Computed values

At the HSE level, Cu₂Se₂Sr in Pnma shows a calculated Eg of 1.52 eV.
According to the study of a defect (r2SCAN, against HSE06's band edges), a sulfur interstitial (Sᵢ) in Cu₂HgS₂Se₂Sn in C2 has a formation energy of the defect with the Fermi level at mid-gap, under growth conditions that favour it of 1.98 eV and a midgap interstitial formation energy E_form relative to the elemental phase of 1.43 eV.
At the r²SCAN level, the (211) surface of chalcopyrite AlAs₂Ga shows a surface energy per unit area of 0.93 J m-2.
At the DD-r2SCANH with spin-orbit coupling level, CaNbO₄ in P1̄ shows a lowest direct band-to-band transition energy minus band gap in DD-r2SCANH of 0.05 eV.
At the GGA-PBEsol level, Cu₄Ge₄Zr₃ in Immm shows a formation energy of -0.55 eV per atom.
At the r²SCAN level, Ca₇MnO₃₂Sr₂₄ in R3m shows a bulk modulus B of 93 GPa.
According to r²SCAN, Co in dilute solid solution in MoRu₃ in P6₃/mmc has a cobalt heat of solution of 0.33 eV, a dissolution energy of cobalt at saturation of 0.33 eV and a lattice volume change per dissolved cobalt atom of -2.7 Å³.
According to r2SCANh, Ga₁₅N₁₆Tl in Im3̄m has a calculated electronic band gap Eg with SOC included of 1.43 eV, a mass density of 7.96 g/cm³ and a formation energy with respect to competing phases of 572 meV/atom.
At the r²SCAN level, HfO₈W₂ in C2/c shows a mean atomic volume of 12.8 A^3/atom.
According to r²SCAN, FeSi₃Y in I4mm has a modulus of rigidity of 72 GPa and an elastic modulus (E) of 183 GPa.
At the r2SCAN+U level, a neutral vacancy on the molybdenum sublattice (V_Mo) in orthorhombic Al₂Mo₃O₁₂ (Mo-rich conditions) shows a defect formation energy of 11.25 eV.
At the r²SCAN level, 1:2 ordered perovskite Ba₃MgO₉Ta₂ shows a mass density of 7.61 g/cm³, a formation energy with respect to competing phases of -69 meV/atom and a cohesive energy of 6.60 eV per atom. In the lab, it shows a density of 7.637 g/cm³ (hexagonal perovskite, ceramic, X-ray density).
At the r²SCAN level, the (112) surface of Fe3Rh4Si in I4/mmm shows an electron work function of 4.35 eV.
At the r²SCAN level, the (121) surface of MnNbO₆Ta in P2₁2₁2 shows a surface energy per unit area of 1.12 J m-2.
At the r²SCAN level, Fe2TiO5 in P-1 shows a largest atomic magnetic moment of 3.86 μ_B, a magnetization of 0.00 T and a magnetic energy difference ΔE = E_other − EFM (lowest-energy other order) of -76 meV per magnetic atom.
According to r²SCAN, LiN₄ReSr₂ in P2₁/m has a mean atomic volume of 14.9 A^3/atom.
At the r2SCAN, with faces that a learned potential relaxed and DFT didn't level, La₄O₁₉Os₆ in I23 shows a formation energy of a 5 nm nanoparticle from MLIP-relaxed slabs (no DFT relaxation) of -1.932 eV per atom.
At the HSE level, AgGeP₃Si in Cc shows a mean atomic volume of 20.1 A^3/atom.
At the r2SCAN+rVV10 level, the (011) surface of GaLaTe₂ in P2₁/m shows an ionization energy of 4.80 eV.
At the r²SCAN level, Cu₆In₆Na in Immm shows a bulk modulus B of 85 GPa.
According to HSE06, as a correction to r2SCAN+rVV10, the (110) surface of chalcopyrite InLiSe₂ has a HSE06-calculated ionization energy (IE) of 6.60 eV and an EA (HSE06, most stable surface) of 3.89 eV.
At the r²SCAN level, Au₅SrZn in I4̄m2 shows a calculated Eg of 0.00 eV.
At the r²SCAN level, NaCl-type BaPo shows a bulk modulus B of 28 GPa.
At the r2SCAN+rVV10 level, AgGaSe₃Zn in C222₁ shows a modulus of rigidity of 21 GPa and an elastic modulus (E) of 57 GPa.